First-principles data

crystal; space group; system; method; remark; result
CaCu2SiS4; I-42m; neutral Si vacancy, 32-atom cell, from the pure elements; DFT-r2SCAN; -; E_f 4.55 eV
Cd₅S₂Se₃(100) surface; No. 119; 8.5 Å thick; DFT (LDA); doubtful: it includes the strain energy of another functional's geometry; γ_surf 0.44 J/m^2
La6Pd13Zn4; Im-3m; Pt substituting for Pd (6-fold site), 1 in 26; DFT-PBEsol; -; ΔE_sub -0.82 eV
BaSrLa₂N₂Se₂; No. 7; -; DFT-PBEsol; -; energy relative to the composition-weighted average of BaLaNSe and SrLaNSe in their Pca21 forms 13.01 meV/atom
RuAl2; Fddd; Mn substituting for Ru, 25% Mn; DFT-HSE06; doubtful: the moment doesn't fit the electron count, so bands are partly filled on this k-mesh; "calculated occupied-unoccupied gap 0.000 eV; total magnetic moment per cell 1.333 μB; highest spin magnetic moment among all atomic sites 3.139 μB"
NbRhAl₂; No. 65; -; DFT-PBEsol; -; "N(E) within ~0.4 eV of EF 0.381 states/eV per atom; G_VRH 88.69 GPa; VRH-averaged elastic modulus E 228.0 GPa; Poisson's ratio (Hill) 0.285; longitudinal sound velocity vl (polycrystalline) 6.478 km/s; transverse acoustic velocity vT in polycrystalline form 3.550 km/s"
RuOs2P12; P-1; -; PET-OMAD-S (machine-learned potential); -; average volume per atom 15.4 Å³ per atom
CaAu₈Al₄; No. 12; Si dopant on an Al site, sublattice concentration 1/8; DFT-r2SCAN; -; N(E) within ~0.4 eV of EF 0.296 states/eV per atom
double perovskite NaLaFeWO₆; -; -; DFT-r2SCAN; -; "N(E) within ~0.4 eV of EF 0.143 states/eV per atom; DOS spin polarization near EF -99.88 %; highest spin magnetic moment among all atomic sites 3.601 μB"
Y4Bi3PS4; I-42m; -; DFT-HSE06; -; average volume per atom 23.7 Å³ per atom
Sc₅Pd₂As; No. 69; neutral Pd vacancy, cell size N_atoms = 32; DFT-PBEsol; -; N(E) within ~0.4 eV of EF 1.035 states/eV per atom
TaFe(110) surface; No. 221; 8.6 Å thick; DFT (LDA); -; "N(E) within ~0.2 eV of EF 0.874 states/eV per atom; DOS spin polarization near EF 23.35 %; highest spin magnetic moment among all atomic sites 0.489 μB; spin-orbit-induced magnetic anisotropy energy (positive for an easy axis) 0.017 meV/atom; magnetocrystalline anisotropy energy per unit film area (positive for an easy axis) 0.171 mJ/m²; orbital part of the moment on the most strongly magnetic element 0.010 μB"
Nb₃O₂N; No. 123; -; DFT-r2SCAN; -; average volume per atom 12.5 Å³ per atom
CoAu2Zn5; -; (100) film, about 8 Å thick (on the ordered crystal's own axes), with Ag for the outermost Au; DFT-r2SCAN; doubtful: the cell isn't fully relaxed; work function 4.32 eV
Sr₄RhAg₂; No. 12; -; SOGGA; doubtful: it includes the strain energy of another functional's geometry; formation energy -0.09 eV atom⁻¹
TiVO₄; No. 29; -; r2SCAN+rVV10; doubtful: the cells may differ in a second way, such as a distortion that only some of them made, so their differences needn't come from the stated change; "calculated maximum bandgap in the neighbourhood of the Fermi energy 1.162 eV; calculated occupied-unoccupied gap 0.490 eV"